Simulation summary

DFT-r2SCAN predicts that substitutional yttrium on the calcium site in fluorite CaF2 (total magnetic moment 0 μB for q = +1 and 1 μB for q = 0) (remark: one charge is never the lowest (negative U); such values missed their lab check) has a relaxation energy in charge state +1, from the equilibrium geometry of charge state 0 of 1.68 eV, a S (q = +1, from the q = 0 geometry) of 38, an effective phonon energy ħΩ in charge state +1, along the +1/0 configuration coordinate of 39 meV, an effective phonon energy ħΩ in charge state 0, along the +1/0 configuration coordinate of 36 meV and a spectral width of the emission at T = 0 K (h⁺ capture, initial q = 0) of 0.66 eV. DFT-HSE06 predicts that O vacancy in the vicinity of the a-SiO2/a-La2O3 interface (1.5 Å into a-La2O3 from interface 2, 4 La neighbors, EF = E_VBM(a-La2O3), O2 molecule reference) (remark: one site in one model; a nearby site is lower; a lower state of another sort isn't counted; a lower structure may be missing; not checked against measurements) has an E^f (q = +2) of -0.98 eV. RPBE on r2SCAN geometries gives Ti on Zr's site in amorphous Cu50Zr50 (mean over sites) (remark: not checked against measurements; a learned potential made the glass; only 1 site gave a value; sites were chosen for an easy hop of the host's atom) a vacancy binding energy, Eb, with a neighbouring Zr vacancy (positive if attractive) of -0.22 eV. r2SCAN ΔSCF predicts that a nitrogen–titanium defect pair (N_i–Ti_Si) in 4H-SiC (4H polytype, charge -1, on the Si site with 4 C at 1.88 to 1.89 Å and the C site with 4 Si at 1.88 to 1.90 Å, atom: N with 1 C at 1.38 Å, 1 Si at 1.63 Å and 1 Ti at 1.83 Å, part of the defect) (remark: such values missed their lab check) has a ΔEB(N 1s) relative to N_C (q = +1) of -3.26 eV, a N 1s initial-state CLS vs. N_C (q = +1) of -3.31 eV and a final-state screening term in ΔEB(N 1s) relative to N_C(q = +1) of 0.05 eV. DFT-HSE06 predicts that a hafnium–carbon defect pair (Hf_Al–C_N) in 2H-AlN (charge -1, spin 1/2, about Cs symmetry, nucleus: Al with 4 N at 1.90 to 1.94 Å, 2.95 Å from the atom with the most spin, mean of 2 alike) (remark: the isotropic part lacks core polarization) has a principal ²⁷Al hyperfine coupling of smallest magnitude of 7.55 MHz, an intermediate-magnitude principal component of A(²⁷Al) of 7.78 MHz and a largest-magnitude principal component of A(²⁷Al) of 38.4 MHz. harmonic transition-state theory on rev-vdW-DF2 predicts that the surface reaction Al(iPr-amd)Cl2(a) → AlCl2(a) + iPr-amd(a) on a slab of Al-terminated NiAl(100) (iPr-amd: N,N'-diisopropylacetamidinate) (remark: this method missed its lab check on barriers; the barrier may be far too high, as the path may not begin at the reactant's lowest pose) has a decadic logarithm of the forward rate coefficient in s⁻¹ at 200 °C of 7.5, a decadic logarithm of the forward rate coefficient in s⁻¹ at 300 °C of 8.6, a decadic logarithm of the forward rate coefficient in s⁻¹ at 400 °C of 9.3, a log10 of the backward rate constant in site⁻¹ s⁻¹ at 300 °C and unit coverages of 5.6 and a log10 γ at 300 °C, γ = reaction probability per gas-surface collision of 0.0. DFT-r2SCAN predicts that an additional S atom in a-TaN (mean across simulation cells, at the energetically most favorable site) (remark: a most stable site has a host atom moved to another place, and a lower one may have been missed; a learned potential made the glass) has a d_min(S–host) of 2.44 angstrom and a CN(S) of 6.7. DFT-r2SCAN gives a Ga atom (bonded to 5 O at 1.86 to 2.15 Å) in amorphous oxide of Ga and Zn in the atomic ratio 2:1 (sample 5, generated by quenching, no defect introduced) (remark: such values missed their lab check; a learned potential made the glass) a ⁷¹Ga quadrupolar coupling constant C_Q of -8.1 MHz and an electric field gradient asymmetry parameter of 0.68. B3LYP-D4/C-PCM predicts that the ZnTe cluster model Zn(OH)(H2O)2-TeH in the intermediate state of its Zn–Te bond-breaking reaction with HBr in water (3 further explicit waters, etchant at 1 mol/L, its parts already together, a path on which the metal first binds the new group; at this point: with the bond whole and a new group other than water on the metal) has a length of the Zn–Te bond to the leaving group of 2.601 angstrom, a Zn–Br distance to the incoming group of 2.442 angstrom and an angle of the new bond relative to the bond to the leaving group of 126 deg. ωB97M-V/SMD//B3LYP-D4 predicts that hydrolytic Si–N scission mediated by aqueous NH3 in a Si(NHSiH3)F2-NHSiH3 cluster representing silicon nitride (microsolvated by 3 extra waters, 1 mol/L etchant, associative route) (remark: this method missed its lab check; ωB97M-V's Si-N barriers are far below those from measured etch rates) has an overall free-energy barrier ΔG‡ (25 °C, largest climb from the reactants or any earlier minimum) of 37.3 kJ mol⁻¹, a log10 of the reaction rate per bond in 1/s from the Eyring equation at 25 °C with 1 M etchant of 6.3 and a log_10 of the per-bond second-order Eyring rate constant (M⁻¹ s⁻¹) at 25 °C in the dilute limit of 6.3. DFT-r2SCAN gives an ordered alloy with phosphorus at a site fraction x = 1/16 on the germanium sublattice of Ge in No. 227 (charge-neutral Ge15P cell with F-43m symmetry, sheared on the (111) plane in the [11-2] direction, remaining stresses relaxed to zero) a separation of the neighboring germanium atoms pulled apart most when sheared to 17.5% strain of 2.506 angstrom, a separation of the neighboring germanium atoms pulled apart most when sheared to 21% strain of 2.515 angstrom, a separation of the neighboring germanium atoms pulled apart most when sheared to 24.5% strain of 2.524 angstrom, a separation of the neighboring germanium atoms pulled apart most when sheared to 28% strain of 2.533 angstrom, a separation of the neighboring germanium atoms pulled apart most when sheared to 31.5% strain of 2.540 angstrom and a separation of the neighboring germanium atoms pulled apart most when sheared to 35% strain of 2.551 angstrom. RPBE ΔSCF on r2SCAN+rVV10 geometries gives a C atom (bonded to 3 H and C; one of 12 alike) of intact adsorbed Hf(OtBu)4 on pristine Mo(110) (adsorbed at an areal density of 0.65/nm²) (remark: its lab check passed, but had no case like this) a C 1s core-level binding energy relative to EF (calibrated against one experimental peak) of 284.86 eV. DFT (LDA) predicts that N-doped monoclinic HfO2 (P21/c) with N on 3.12% of anion sites and charge-compensating vacancies on 1.56% of O sites (constrained to polar-phase (111) (ε_biaxial = -2%), own most stable orientation, Hf32O61N2 per cell) (remark: not checked against measurements; the monoclinic phase is strongly distorted) has a relative energy (polar Pca2_1 film = 0) of 18.6 meV per formula unit. r2SCAN+rVV10 predicts that the reaction SnH2* → SnH* + H* (decomposition of an adsorbed fragment; the group's H moves to a surface Si atom that is two bonds from its site) bridging the two atoms of one dimer (Si and Si) on otherwise clean Si0.5Ge0.5(001)-(2×1) coherently strained to Si (−2.0% strain) (2.36 nm² slab cell) (remark: this method missed its lab check on barriers; may be too high, as neighbouring dimers tilt alike at a saddle; may include a dimer's change of tilt; one random arrangement of the alloy) has a reaction barrier of 0.46 eV and a reverse barrier of 1.18 eV. DFT-r2SCAN predicts that an In atom (neighbours O at 2.09, 2.16, 2.18, 2.18, 2.19 and 2.48 Å; nearest metal Ga at 3.12 Å) in amorphous In-Ga-Zn oxide (In:Ga:Zn = 2:3:1) (defect-free, quenched sample 7) (remark: not checked against measurements; a learned potential made the glass) has an In 1s BE shift (initial state only) vs. mean In BE of the defect-free film of 0.10 eV. DFT-HSE06 predicts that V_Si near the HfSiO4/Si(001) interface (0.4 Å into the Si from interface 1, the upper (001) face of Si against HfSiO4, at a site bonded to 2 O + 2 Si) (remark: one site in one model; shallow levels aren't counted; includes a wider rearrangement of the stack) has a most stable charge state over the full Si bandgap of 0.00 e. ωB97M-V/SMD//B3LYP-D4 gives the second intermediate in the aqueous cleavage of the Si-O bond of Si(OH)3-OH by HF (6 further explicit waters, etchant at 1 mol/L, associative path; at this point: adduct) a Si-O Wiberg bond order (bond to the leaving group) of 0.44, an IAO charge on the central Si atom of 1.93 e, an IAO charge on the leaving O of -0.73 e and a Wiberg bond index of the newly formed Si–F bond of 0.51. CCSD(T)//ωB97X-D3(BJ) gives the gas-phase dissociative electron attachment e⁻ + ZrCp(NMe2) → ZrCp⁻ + NMe2 (remark: not checked against measurements) a thermochemical threshold Eth(0 K) of 3.12 eV. DFT-r2SCAN gives a Ga atom (bonded to 5 O; 3.42 Å from the defect) at an O vacancy holding two H (charge 0; as two H on metals; the missing O was bonded to 4 Zn; nearest metals Zn at 1.8 Å, Zn at 2.1 Å, Zn at 2.4 Å, Zn at 2.8 Å and Ga at 3.4 Å) in amorphous In-Ga-Zn-O (In:Ga:Zn = 1:3:6) (remark: such values missed their lab check; a learned potential made the glass) a ⁷¹Ga quadrupolar coupling constant C_Q of -7.9 MHz and an electric field gradient asymmetry parameter of 0.89. ωB97M-V/C-PCM//B3LYP-D4 predicts that the aqueous Si(NH2)3-OSiH3 + H3PO4 + H3O⁺ reaction (Si–O cleavage, silicon oxynitride cluster model) (associative mechanism, 3 additional explicit waters, preformed etchant complex at 1 mol/L) (remark: this method missed its lab check) has a Gibbs free energy of the third intermediate (adduct) relative to the separated reactants at 25 °C of -139.0 kJ mol⁻¹, a relative Gibbs free energy of transition state 4 at 25 °C (Si–O bond cleavage and H transfer, separated reactants = 0) of -54.4 kJ mol⁻¹ and a ΔG of the product complex vs. separated reactants (25 °C) of -73.5 kJ mol⁻¹. RPBE//rev-vdW-DF2 predicts that the reaction HCOOH* + F* → HCOO* + HF* on Rh(111) precovered with 9.9 F per nm² (1.01 nm² cell) (remark: an adsorbed state may be short-lived; only an estimate, as no saddle converged) has a transition-state energy relative to the separately adsorbed products of 1.23 eV. DFT-r2SCAN predicts that an extra B atom in amorphous TiSi (in one cell, at the highest saddle of the easiest endless path, with nearby atoms Si 1.96, Ti 2.06, Ti 2.21, Ti 2.28, Ti 2.33 Å away) (remark: a learned potential made the glass; no mode is imaginary here, as the unstable one also moves the host) has a vibrational frequency ν_min of B (lowest of 3 modes, fixed host) of 273 cm⁻¹, a second-highest of the three vibrational frequencies of B in the frozen host of 473 cm⁻¹ and an ω_max of the three B vibrational modes in the frozen-host approximation of 740 cm⁻¹. DFT-r2SCAN predicts that vacancy-assisted hafnium migration in W2C in No. 162 (substitutional on the W site, paired with V_W) has a Q_Bader(Hf), lowest-energy state of 1.67 e, a Hf magnetic moment in the lowest-energy configuration of 0 μ_B, a ΔV_rel (ground state) of 0.2 Å^3 and a closest Hf-C contact in the lowest-energy structure of 2.18 angstrom. DFT-r2SCAN gives vacancy-assisted gold migration in VN in No. 187 (substitutional on the N site, paired with V_N) (remark: this method missed its lab check; an upper bound) a Q at fixed vacancy concentration of 2.53 eV. DFT-r2SCAN gives Sb on Ga's site in zinc-blende GaP in F-43m (charge +2, atom: Ga with 4 P at 2.35 to 2.41 Å, 3.9 Å from the defect) a ground-state partial charge on gallium from Bader analysis of 0.80 e and a Bader charge difference Δq of Ga (defective minus pristine crystal) of 0.00 e. RPBE gives a Bi monomer on W(211) (remark: the same calculation in r2SCAN+rVV10 missed its lab check on metal adatoms) an atomic adsorption energy with respect to the isolated atom (negative means binding) of -4.101 eV. rev-vdW-DF2 gives NH3* + I* ⟶ NH2* + HI* on the mixed Sc-Si termination of ScSi(010) with axes c < a < b (remark: this method missed its lab check; a lower path, on which other bonds change too, may exist) an ETS − EIS, with the reactants adsorbed separately as the initial state of 2.26 eV. HSE06-D3(BJ)//r2SCAN+rVV10 with a ωB97M-V cluster correction predicts that the reaction O-H* + Ti(NMe2)4 → O-Ti(NMe2)3* + HNMe2 (first ligand exchange) on Si(100)-2×1 saturated with coadsorbed OH and H (one pair per dimer, all OH on one side of the row) (periodic cell with a 1.18 nm² cross section) (remark: not checked against measurements) has an initial-state adsorption energy ΔE_ads (negative if energetically favourable) of -0.95 eV, a net energy change from isolated reactants to isolated products of -1.58 eV, an energy change on going from infinitely separated reactants to surface-bound products, before any desorb of -2.13 eV and a volatile by-product desorption energy of 0.55 eV. RPBE ΔSCF on r2SCAN+rVV10 geometries gives a C atom (bonded to 3 H and O; one of 4 alike) of intact adsorbed Hf(OMe)4 on TiN(111), with a full layer of NH in the places of the next N (coverage 1.08 per nm²) (remark: its lab check passed, but had no case like this; an idealized termination; the hole is probably overscreened in this small cell) a C 1s core-level binding energy relative to EF (calibrated against one experimental peak) of 286.20 eV. CCSD(T)//ωB97X-D3(BJ) predicts that gaseous BCl2(StBu) (name: (tert-butanethiolato)dichloroborane) (remark: not checked against measurements) has a vertical ionization energy of 9.69 eV, an adiabatic ionization energy (AIE) of 9.20 eV, an EA_ad of 0.28 eV and an anion VDE of 1.35 eV. DFT-r2SCAN predicts that a titanium–phosphorus defect pair (Ti_Hf–P_Si) in zircon-type HfSiO4 (+1 charge state, C_2v configuration) has a mean P–O distance (defect P to 4 O neighbours) of 1.540 angstrom and a total spin magnetic moment of 0 μ_B. DFT-r2SCAN gives an N vacancy with added 2 H near the interface of Si3N4 on Si(001) (0.3 Å into the amorphous Si3N4 from interface 1) (remark: one site in one model; one charge is only metastable; the glass itself may hold the carrier; the passivant doesn't stay bonded at the defect; the same calculation in HSE06 missed its lab check) a thermodynamic transition level ε(+3/+2) relative to the Si valence band maximum of -0.37 eV and a thermodynamic transition level ε(+3/+1) relative to the Si valence band maximum of -0.85 eV.